r2SCAN+rVV10 gives W2Y5O12 (space group C2/m, monoclinic) (remark: the magnetic order is undecided) a maximum local magnetic moment of 0.16 μ_B, a saturation magnetic polarisation Js of 0.00 T and a lowest energy among non-FM spin configurations, referenced to FM of 0.0 meV per magnetic atom.